Calculated properties

r2SCAN on HSE06 geometries predicts that Si on In's site next to interstitial H in zinc-blende InP (F-43m) (charge +1, spin 1/2, about C3v symmetry, nucleus: In with 4 P at 2.54 to 2.59 Å, 6.86 Å from the atom with the most spin, mean of 3 alike) (remark: this charge is never the stable one; the isotropic part lacks core polarization; in a test radical the isotropic part was over 25% off the all-electron value) has an isotropic ¹¹⁵In hyperfine coupling a of 125 MHz and an axial ¹¹⁵In hyperfine coupling b (A∥ = a + 2b) of 7.81 MHz.
PBEsol on HSE06 geometries predicts that In replacing Hf next to F replacing O in baddeleyite-type HfO2 (charge +1, spin 1/2, on the O site with 3 Hf at a mean 2.08 Å, about C1 symmetry, nucleus: In with 6 O at 2.09 to 2.31 Å and 1 F at 2.38 Å, part of the defect, 2.2 Å from the atom with the most spin) (remark: the isotropic part lacks core polarization) has an isotropic ¹¹⁵In hyperfine coupling a of -77.9 MHz and an axial ¹¹⁵In hyperfine coupling b (A∥ = a + 2b) of -0.87 MHz.
HSE gives a vacancy of O in InGaZnO4 (P2/m) (Ga and Zn ordered in rows, charge +1, spin 1/2, on the O site with 3 In and 1 Zn at a mean 2.12 Å, about Cs symmetry, nucleus: In with 6 O at 2.15 to 2.21 Å, 5.81 Å from the atom with the most spin) (remark: this charge is never the stable one; the isotropic part lacks core polarization) an isotropic ¹¹⁵In hyperfine coupling a of 46.4 MHz and an axial ¹¹⁵In hyperfine coupling b (A∥ = a + 2b) of 0.41 MHz.
PBEsol on HSE06 geometries gives vanadium replacing In in c-In2O3 (charge +1, spin 1/2, on the In site with 6 O at a mean 2.19 Å, about C2 symmetry, nucleus: In with 6 O at 2.17 to 2.27 Å, 3.78 Å from the atom with the most spin, mean of 2 alike) (remark: rough, as it's sensitive to the k-mesh; the isotropic part lacks core polarization) an isotropic ¹¹⁵In hyperfine coupling a of 9.96 MHz and an axial ¹¹⁵In hyperfine coupling b (A∥ = a + 2b) of 0.48 MHz.
r2SCAN on HSE06 geometries predicts that In on Zr's site in monoclinic ZrO2 (P21/c) (charge +1, spin 1, about C1 symmetry, nucleus: In with 6 O at 2.08 to 2.34 Å, part of the defect, 2.21 Å from the atom with the most spin) (remark: a lower, rearranged state exists; the isotropic part lacks core polarization) has an isotropic ¹¹⁵In hyperfine coupling a of -103 MHz and an axial ¹¹⁵In hyperfine coupling b (A∥ = a + 2b) of 1.44 MHz.